We ran r2SCAN on r2SCAN+rVV10 geometries on one N2 molecule in amorphous-phase HfAl$_2$O$_5$ (remark: not checked against measurements; a learned potential made the glass; for the intact gas, which may also react with the glass; in some cells counted from a lower form of the glass, or the gas is partly an ion, which semilocal DFT favours, or one of the path's saddles is unconfirmed, so the barrier may be too low, or a lower path may be missing, or the gas reacts beyond the saddle) and found that its overall diffusion barrier along the optimal minimum-energy path (MEP) through the glass, referenced to the lowest-energy site (5-cell median) is 3.72 eV. When one He atom in amorphous-phase Hf$_2$Si$_2$O$_5$N$_2$ is calculated with rev-vdW-DF2 on r2SCAN+rVV10 geometries (remark: not checked against measurements; a learned potential made the glass; in some cells a structure isn't fully relaxed), the overall diffusion barrier along the optimal minimum-energy path (MEP) through the glass, referenced to the lowest-energy site (5-cell median) is 0.92 eV. When one Kr atom in amorphous-phase Al$_2$SiO$_5$ is calculated with PBE0-D3(BJ) on r2SCAN+rVV10 geometries (remark: not checked against measurements; a learned potential made the glass; in some cells counted from a lower form of the glass, or one of the path's saddles is unconfirmed, so the barrier may be too low), the overall diffusion barrier along the optimal minimum-energy path (MEP) through the glass, referenced to the lowest-energy site (5-cell median) is 3.31 eV. We ran r2SCAN on r2SCAN+rVV10 geometries on one He atom in amorphous-phase LaAlO$_3$ (remark: not checked against measurements; a learned potential made the glass; in some cells the top is approximate, as no saddle converged, or a lower site may be missing) and found that its overall diffusion barrier along the optimal minimum-energy path (MEP) through the glass, referenced to the lowest-energy site (5-cell median) is 0.99 eV. We ran rev-vdW-DF2 on r2SCAN+rVV10 geometries on one H2 molecule in amorphous WO3 (remark: not checked against measurements; a learned potential made the glass; its cells are open ones, with large voids; in some cells a lower path may be missing, or a structure isn't fully relaxed, or the top is approximate, as no saddle converged) and found that its overall diffusion barrier along the optimal minimum-energy path (MEP) through the glass, referenced to the lowest-energy site (3-cell median) is 0.04 eV. We ran PBE0-D3(BJ) on r2SCAN+rVV10 geometries on one NO molecule in amorphous SiBCN with 8% H (modelled as Si28B24N54C8H10) (at one cell's bottleneck, in a ring of 5 Si, 2 B and 7 N atoms, centred 1.27 Å from the nearest atom of the undisturbed glass, closest contact N to H 2.08 Å) (remark: not checked against measurements; the glass is a bond-switching model; the search can miss sites where the gas takes an electron or reacts; for the intact gas, which may also react with the glass; a structure isn't fully relaxed; another electronic state may be lower) and found that its migration barrier from the lowest-energy site to the highest saddle point on the most favorable path through the glass is 1.07 eV. When one Ne atom in amorphous-phase TiSi$_2$O$_6$ (at one cell's bottleneck, in a ring of 2 Ti, 4 Si and 6 O atoms, centred 1.91 Å from the nearest atom of the undisturbed glass, closest contact Ne to O 2.45 Å) is calculated with r2SCAN+rVV10 (remark: not checked against measurements; a learned potential made the glass; counted from a lower form of the glass), the migration barrier from the lowest-energy site to the highest saddle point on the most favorable path through the glass is 0.52 eV.